YScIn$_2$N$_4$ (Imma) (Imma site ordering, fraction of unlike pairs = 46%) was studied in DFT (PBEsol), where its energy relative to the Cmmm order equals -16.15 meV/atom.

ordered Sn$_{0.5}$Ge$_{0.5}$O$_2$ (Imm2) was studied in DFT (PBE), where its energy relative to the Cmmm order equals -1.960 meV/atom.

ordered Na$_{0.75}$Rb$_{0.25}$F (Cmmm) (Imma site ordering, fraction of unlike pairs = 42%) was studied in DFT (LDA) (remark: doubtful: it includes the strain energy of another functional's geometry), where its energy relative to the Cmmm order equals 0.001 meV/atom.

Within PET-OMat-S (machine-learned potential), ordered MgS$_{0.5}$Se$_{0.25}$Te$_{0.25}$ (Imma) (Imma site ordering, fraction of unlike pairs = 46%) is found to have an energy relative to the Cmmm order of -23.83 meV/atom.

VW (I4$_1$/amd) was studied in MACE-MPA-0 (machine-learned potential), where its energy relative to the Cmmm order equals -0.223 meV/atom.

ordered Hf$_{0.25}$Ti$_{0.75}$O$_2$ (Imm2) was studied in DFT (PBE), where its energy relative to the Cmmm order equals -0.853 meV/atom.

W$_2$TeO$_9$ (Cm) was studied in DFT (PBE), where its energy relative to the Cmmm order equals -12.88 meV/atom.

Within DFT (PBEsol), TaW (I4$_1$/amd) (remark: doubtful: it includes the strain energy of another functional's geometry) is found to have an energy relative to the Cmmm order of 0.829 meV/atom.

ordered Ge$_{0.75}$Si$_{0.25}$O$_2$ (Imm2) was studied in SevenNet-0 (machine-learned potential), where its energy relative to the Cmmm order equals 3.883 meV/atom.

Within DFT (PBEsol), TaMo (Pm-3m) is found to have an energy relative to the Cmmm order of -90.03 meV/atom.